Simulation summary

crystal; symmetry; case; theory; remark; result
BaCaAs2O7; P-1; electrons; HSE06 with spin–orbit coupling; -; "absolute Seebeck coefficient S(T = 300 K) at doping level N = 1e+18 cm⁻³ -399 μV/K; absolute Seebeck coefficient S(T = 300 K) at doping level N = 1e+19 cm⁻³ -209 μV/K; absolute Seebeck coefficient S(T = 300 K) at doping level N = 1e+20 cm⁻³ -66 μV/K"
tetragonal NdSeF; P4/nmm, tetragonal; mobile holes (h⁺); HSE06; -; "absolute Seebeck coefficient S(T = 300 K) at doping level N = 1e+18 cm⁻³ 550 μV/K; absolute Seebeck coefficient S(T = 300 K) at doping level N = 1e+19 cm⁻³ 353 μV/K; absolute Seebeck coefficient S(T = 300 K) at doping level N = 1e+20 cm⁻³ 167 μV/K; absolute Seebeck coefficient S(T = 300 K) at doping level N = 1e+21 cm⁻³ 25 μV/K"
orthorhombic Sn₃BaTe₄; Cmmm, orthorhombic; mobile holes (h⁺); r²SCAN with spin–orbit coupling; The undoped crystal's own electrons and holes change the coefficient by 10 μV/K or more up to 10¹⁸ per cm³ at 600 K and up to 10¹⁹ at 900 K, and the second set's often at heavier doping and lower temperature too. Those values, of which some even have their sign reversed, hang on the gap, and on giving electrons and holes the same relaxation time. r2SCAN usually makes a gap too narrow. HSE06 gives these bands a gap of 0.41 eV; "absolute Seebeck coefficient S(T = 300 K) at doping level N = 1e+18 cm⁻³ 198 μV/K; absolute Seebeck coefficient S(T = 300 K) at doping level N = 1e+19 cm⁻³ 97 μV/K; absolute Seebeck coefficient S(T = 300 K) at doping level N = 1e+20 cm⁻³ 103 μV/K; absolute Seebeck coefficient S(T = 300 K) at doping level N = 1e+21 cm⁻³ 52 μV/K"
pyrite-type MgTe2; Pa-3; holes; HSE06 with spin–orbit coupling; -; "absolute Seebeck coefficient S(T = 300 K) at doping level N = 1e+18 cm⁻³ 602 μV/K; absolute Seebeck coefficient S(T = 300 K) at doping level N = 1e+19 cm⁻³ 404 μV/K; absolute Seebeck coefficient S(T = 300 K) at doping level N = 1e+20 cm⁻³ 210 μV/K; absolute Seebeck coefficient S(T = 300 K) at doping level N = 1e+21 cm⁻³ 52 μV/K"